First-principles data

1. rhombohedral GeBi₂Se₄ (R3m), sheet, 1 layer: r2SCAN+rVV10 average nearest-neighbor distance ⟨dNN⟩ 2.814 angstrom, thickness t measured between outermost atomic centres 10.68 angstrom, unit-cell parameter a 4.047 angstrom
2. orthorhombic ScTeSe (Cmcm), (010) slab, 21.7 Å film: r²SCAN average nearest-neighbor distance ⟨dNN⟩ 2.773 angstrom, vertical distance between the film's topmost and bottommost nuclei 21.04 angstrom, minimum interatomic distance 2.649 angstrom
3. trigonal WCr₃Al₂C₂ (P3m1), (112̄0) slab, 4.3 Å film: GGA-PBEsol average nearest-neighbor distance ⟨dNN⟩ 2.074 angstrom, vertical distance between the film's topmost and bottommost nuclei 3.111 angstrom, minimum interatomic distance 1.846 angstrom
4. InGaAlP3 (Cc), (010) surface, 17.8 Å film: HSE average nearest-neighbor distance ⟨dNN⟩ 2.383 angstrom, vertical distance between the film's topmost and bottommost nuclei 16.25 angstrom, minimum interatomic distance 2.309 angstrom